First-principles data

Task: estimate the HSE06 on r2SCAN geometries result for an O atom (bonded to 2 In and 1 Ga; 3.39 Å from the defect) at interstitial H (charge -1; as H on metal; nearest metals Zn at 1.7 Å, Ga at 1.8 Å, Ga at 3.0 Å, Zn at 3.3 Å and Ga at 3.3 Å) in amorphous InGaZnO₄ cooled from the melt at 3 K/ps (remark: such values missed their lab check; a learned potential made the glass; usually not the lowest form at this charge; includes a lasting rearrangement of the glass).
Answer: quadrupole coupling C_Q of ¹⁷O 3.95 MHz